Computed values

Crystal	System	Functional	Closest nonbonded contact between adsorbate F and surface Cl [Å]	Largest change in C-F bond length on adsorption [Å]	Largest change in C-H bond length on adsorption [Å]
CHF3 on Ge(100)-(2×1) with each dimer atom capped by a single Cl	non-dissociative adsorption, θ = 0.78 nm⁻²	r2SCAN+rVV10	3.26	0.002	0.000